| formula | space group | method | low-frequency dielectric constant |
|---|---|---|---|
| K2LiAlH6 | Fm-3m | r²SCAN | 9.0 |